DFT results

r²SCAN gives Rh impurity at the bcc-Mo Σ13(510)[001] STGB (most stable site, one solute atom per 0.76 nm²) a shortest Rh-Mo distance from the solute of 2.53 Å, a Bader charge of the Rh solute of -1.01 e and a Voronoi volume of the Rh solute of 15.7 Å³.